First-principles data

Calculations on the O⁻ + Ta(OH)₂⁺ ion-pair channel of gas-phase TaO(OH)₂ under electron impact with CCSD(T)//ωB97X-D3(BJ) (remark: not checked against measurements; a ground state's spin is unsure) yield a thermochemical threshold energy at 0 K of 13.51 eV.
Calculations on CH₂CCH* → CH₂CC* + H* on Mo(111) with RPBE//rev-vdW-DF2 (remark: not checked against measurements) yield a reaction energy (each species adsorbed separately) of -0.38 eV.